Calculations on the (110) surface of Au2CuSn3 in Cmcm (8.3 Å film) with r2SCAN+SOC yield a work function of 4.5 eV. With PBEsol, we obtain for the (100) surface of Sr2MnO3F in P4/nmm (9.5 Å film) (remark: not the ground state) a work function of 2.5 eV. With r2SCAN+rVV10, we obtain for a (1 0 0) slab of Fe2Pt3 in No. 43 (film thickness 9.2 Å) a work function of 5.3 eV. With HSE06, we obtain for the (11-20) surface of Sc3C in R-3m (8.2 Å film) a work function of 3.1 eV. Calculations on a (1 0 0) slab of ScZr2Co in No. 62 (film thickness 6.2 Å) with LDA yield a work function of 3.7 eV. Calculations on the point defect Sb_Te in a sheet of Pt3TeSe5 (1 out of 4) with r2SCAN (remark: doubtful) yield a work function of 5.8 eV. With r2SCAN, we obtain for a (1 1 0) slab of AuAg5 in No. 123 (film thickness 6.1 Å) a work function of 4.4 eV. Calculations on a (110) film of Sn (about 8 Å thick, with Bi for the outermost Sn) with rMS-RPBEl yield a work function of 3.9 eV. With r2SCAN+rVV10, we obtain for a (10-10) slab of RhNi2Te6 in No. 162 (film thickness 11.6 Å) a work function of 5.1 eV. Calculations on a (1 0 0) slab of TaCo4Al3 in No. 139 (film thickness 6.1 Å) with HSE12 (remark: doubtful) yield a work function of 4.6 eV. With SCAN+rVV10, we obtain for a (1 0 0) slab of CaRh2Si2 in No. 139 (film thickness 6.1 Å) a work function of 4.3 eV. Calculations on a (11-20) slab of Ti4RuAlN2 in No. 187 (film thickness 7.3 Å) with r2SCAN+SOC yield a work function of 3.4 eV.